Simulation summary

At the MACE-MPA-0+D3(BJ) (machine-learned potential) level, ordered Sb2S1.5Te1.5 (R3m) shows a single-crystal elastic constant C44 of 23.54 GPa and a Poisson's ratio (Hill) of 0.278.

At the DFT-PBEsol level, LiFeS2 (C2/m) shows a density of 3.831 g/cc, a mean distance to the closest neighbouring atom of 2.334 Å, a length of lattice vector a of 5.837 Å, a b of 3.381 Å, a unit-cell edge length c of 5.575 Å and an angle β between the conventional lattice vectors a and c of 90.10 °.